Calculated properties

C substituting for O (site 1 of 4) in Ba2ZnO3 (C2/c) (1 in 12) was studied in HSE06, where its length of lattice vector a equals 5.998 angstrom, its unit-cell parameter b equals 11.33 angstrom, its lattice constant c equals 12.59 angstrom, its average nearest-neighbor distance at the 2-coordinate dopant site equals 2.011 angstrom and its ΔV$_{atom}$/V$_{atom}$ equals 1.964 %.

Within r2SCAN+D3(BJ), Al$_4$S$_4$TeSe (Cm) (remark: doubtful: two programs disagree under rev-vdW-DF2) is found to have a length of lattice vector a of 20.60 angstrom.

AgCd$_2$AlS$_4$ (I$\bar{4}$2m) was studied in r2SCAN, where its length of lattice vector a equals 5.818 angstrom and its lattice constant c equals 11.00 angstrom.

Within r2SCAN, La2Au4CuGa3 (P-4m2) is found to have a length of lattice vector a of 4.486 angstrom and a lattice constant c of 10.22 angstrom.

Within r2SCAN, Ge$_{Al}$ in CuAlSSe (I2$_1$2$_1$2$_1$) (substitution level 1/8) is found to have a length of lattice vector a of 5.457 angstrom, a unit-cell parameter b of 5.462 angstrom, a lattice constant c of 10.83 angstrom, an average nearest-neighbor distance at the 4-coordinate dopant site of 2.485 angstrom and a ΔV$_{atom}$/V$_{atom}$ of 1.280 %.

Within PBEsol, Ba$_3$In$_4$Ge$_2$ (C2/m) is found to have a length of lattice vector a of 12.34 angstrom, a unit-cell parameter b of 4.757 angstrom and a lattice constant c of 9.653 angstrom.

Within PBEsol, Ta$_{Cr}$ (site 1 of 2) in SrCr$_4$Se$_8$ (R$\bar{3}$m) (substitution level 1/8) is found to have a length of lattice vector a of 7.094 angstrom, a lattice constant c of 22.08 angstrom, an average nearest-neighbor distance at the 6-coordinate dopant site of 2.557 angstrom and a ΔV$_{atom}$/V$_{atom}$ of 1.857 %.

Ag substituting for Au in B11 TiAu (P4/nmm) (12.5% Ag) was studied in r2SCAN, where its length of lattice vector a equals 3.316 angstrom, its lattice constant c equals 6.118 angstrom, its average nearest-neighbor distance at the 14-coordinate dopant site equals 2.991 angstrom and its ΔV$_{atom}$/V$_{atom}$ equals -0.048 %.

Within HSE06, CsRbH$_2$Cl$_4$ (I422) is found to have a length of lattice vector a of 7.304 angstrom, a lattice constant c of 8.797 angstrom, a density of 2.563 g cm⁻³, a ⟨d$_{NN}$⟩ of 2.049 angstrom and an average Cl nearest-neighbor distance of 1.551 angstrom.

As$_{Hg}$ in wurtz-stannite Cu$_2$HgSiS$_4$ (substitution level 1/4) was studied in r2SCAN, where its length of lattice vector a equals 7.745 angstrom, its unit-cell parameter b equals 6.345 angstrom, its lattice constant c equals 6.278 angstrom, its average nearest-neighbor distance at the 4-coordinate dopant site equals 2.626 angstrom and its ΔV$_{atom}$/V$_{atom}$ equals 0.360 %.

In$_{Si}$ (site 3 of 3) in NbSi$_7$C$_8$ (P$\bar{4}$m2) (substitution level 1/14) was studied in r2SCAN, where its length of lattice vector a equals 6.325 angstrom, its lattice constant c equals 4.470 angstrom, its average nearest-neighbor distance at the 4-coordinate dopant site equals 2.147 angstrom and its ΔV$_{atom}$/V$_{atom}$ equals 3.058 %.

Ti$_2$VSn (P4/mmm) was studied in PBEsol, where its length of lattice vector a equals 3.297 angstrom, its lattice constant c equals 6.061 angstrom, its density equals 6.691 g cm⁻³, its ⟨d$_{NN}$⟩ equals 2.740 angstrom and its shortest interatomic distance equals 2.696 angstrom.

Y$_{Zr}$ in ScZrAuZn (P4mm) (substitution level 1/8) was studied in PBEsol, where its length of lattice vector a equals 3.349 angstrom, its lattice constant c equals 6.641 angstrom, its average nearest-neighbor distance at the 14-coordinate dopant site equals 3.147 angstrom and its ΔV$_{atom}$/V$_{atom}$ equals 1.088 %.

W$_3$Se$_2$Te$_4$ (P$\bar{6}$m2) was studied in r2SCAN+rVV10, where its length of lattice vector a equals 3.451 angstrom and its lattice constant c equals 21.54 angstrom.

O$_{N}$ (site 5 of 6) in TaMo$_7$N$_8$ (Cm) (substitution level 1/16) was studied in r2SCAN, where its length of lattice vector a equals 10.04 angstrom, its unit-cell parameter b equals 5.738 angstrom, its lattice constant c equals 5.658 angstrom, its average nearest-neighbor distance at the 6-coordinate dopant site equals 2.245 angstrom and its ΔV$_{atom}$/V$_{atom}$ equals 0.106 %.

Pd$_4$NiAlP (P4/mmm) was studied in r2SCAN, where its length of lattice vector a equals 3.882 angstrom and its lattice constant c equals 6.519 angstrom.